{"formula": "MgFe2B4", "sg": "Immm", "xc": "r²SCAN+SOC", "μ_orb of Fe (spins ∥ b) [μB]": 0.047, "orbital magnetic moment of iron with spins along the a axis [μB]": 0.037}
{"formula": "Ta4W", "sg": "I4/m", "xc": "r²SCAN", "real permittivity ε′ at 633 nm": 0.10}